First-principles data

bare monoclinic ZrO2(-111), surface Zr atom (bonded to 6 O, and to O of the adsorbate; 1.3 Å below the adsorbate-free surface's top heavy atom) beside intact adsorbed EtOH, coverage 0.75 per nm² / r²SCAN+rVV10 / shortest Zr-O bond distance 2.11 angstrom / length of the longest zirconium–oxygen bond 2.22 angstrom / d(Zr–O_ads) 2.26 angstrom